{"formula": "α-quartz SiO2", "sg": "P3221", "case": "Cu on Si's site, charge -2, spin 1/2, about C2 symmetry, nucleus: Si with 4 O at 1.56 to 1.65 Å, 3.12 Å from the atom with the most spin, mean of 2 alike", "xc": "r2SCAN on HSE06 geometries", "net unpaired spin inside the atomic Voronoi polyhedron [electrons]": 0.003}
{"formula": "one Ar atom on free-standing pristine monolayer 1H-MoSe2", "xc": "rev-vdW-DF2 on r2SCAN+rVV10 geometries", "remark": "r2SCAN+rVV10 missed its lab check on the few such cases measured", "physisorption energy E_phys (negative if exothermic) [eV]": -0.085}
{"formula": "surface reaction cyclo[BBB](ads) → BBB(ads) on Mo(110)", "xc": "harmonic transition-state theory on rev-vdW-DF2", "remark": "this method missed its lab check on barriers", "log10 k_f(200 °C) in s⁻¹": 12.1, "log10 k_f(300 °C) in s⁻¹": 12.3, "log10 k_f(400 °C) in s⁻¹": 12.4, "base-10 logarithm of the reverse reaction rate constant in s⁻¹ at 300 °C": 4.2}
{"formula": "intermediate of the gas-phase ligand exchange Ni(acac)2 + BH3 → NiH(acac) + BH2OC(CH3)(CHC(CH3)(O))", "case": "triplet, with both the old and the new bonds; acac: acetylacetonate", "xc": "PW6B95-D3(BJ)//ωB97X-D3(BJ)", "remark": "not checked against measurements; a ground state's spin is unsure", "298 K enthalpy referenced to the isolated reactants [kJ mol⁻¹]": -103.2}
{"formula": "Si", "case": "fluorine–tellurium defect pair (F_i–Te_Si), lowest-energy structure taken separately for each charge", "xc": "DD-r2SCAN", "remark": "unreliable, as a carrier is only weakly bound", "algebraically smallest eigenvalue of P_ij, the elastic dipole tensor, in the 0 charge state (positive if the crystal expands) [eV]": 9.8, "middle principal value of the elastic dipole tensor P_ij at q = 0 (positive = expands the crystal) [eV]": 13.7, "maximum eigenvalue of the elastic dipole tensor P_ij for q = 0 (positive = expansive) [eV]": 13.7}
{"formula": "a bilayer of WSSe (S-W-Se from the bottom) on MoSe2 in AbA BcB stacking", "case": "sites lettered from the bottom, anions in capitals, strained to a common lattice", "xc": "rev-vdW-DF2", "remark": "not checked against measurements; sensitive to the choice of valence shells", "van der Waals gap (distance between facing atomic planes) [Å]": 3.066}
{"formula": "gas-phase dissociative electron attachment e⁻ + MeN=CH2 → CH3NCH⁻ + H", "case": "parent molecule: N-methylmethanimine", "xc": "r2SCAN-D4//ωB97X-D3(BJ)", "remark": "not checked against measurements", "minimum energy thermochemically required for the reaction at 0 K [eV]": 3.54}
{"formula": "c-In2O3", "case": "copper on the indium site (Cu_In), charge +1, spin 3/2, on the In site with 6 O at a mean 2.18 Å, about C1 symmetry, nucleus: In with 6 O at 2.11 to 2.26 Å, 3.97 Å from the atom with the most spin", "xc": "r2SCAN on HSE06 geometries", "remark": "the ground state is unsure", "quadrupolar coupling constant C_Q of ¹¹⁵In [MHz]": -122, "net unpaired spin inside the atomic Voronoi polyhedron [electrons]": -0.006}